{"compound": "Au3NbTe4", "space_group": "P-42m", "method": "SevenNet-0 (machine-learned potential)", "energy per atom referenced to the P-43m atomic arrangement [meV per atom]": 133.7}
{"compound": "ScB3N4", "space_group": "Amm2", "system": "Ima2 order", "method": "OFR2", "remark": "doubtful: a label or description may not fit the structure that was computed", "energy per atom referenced to the P-43m atomic arrangement [meV per atom]": -187.5}
{"compound": "NaAu3ZrTe4", "space_group": "Ima2", "method": "Hartree-Fock", "remark": "doubtful: it includes the strain energy of another functional's geometry", "energy per atom referenced to the P-43m atomic arrangement [meV per atom]": 164.9}
{"compound": "ordered Hg0.25Zn0.75S", "space_group": "P-43m", "system": "P-42m order", "method": "DFT (LDA)", "remark": "doubtful: it includes the strain energy of another functional's geometry", "energy per atom referenced to the P-43m atomic arrangement [meV per atom]": 0.026}
{"compound": "CrAg3Te4", "space_group": "P-42m", "method": "PET-OMat-S (machine-learned potential)", "energy per atom referenced to the P-43m atomic arrangement [meV per atom]": 16.65}
{"compound": "ordered Hg0.75Zn0.25S", "space_group": "Amm2", "system": "Imm2 order", "method": "Stillinger-Weber (force field)", "energy per atom referenced to the P-43m atomic arrangement [meV per atom]": 5.061}
{"compound": "Au3TaSe4", "space_group": "Ima2", "method": "DFT (LDA)", "remark": "doubtful: it includes the strain energy of another functional's geometry", "energy per atom referenced to the P-43m atomic arrangement [meV per atom]": 99.34}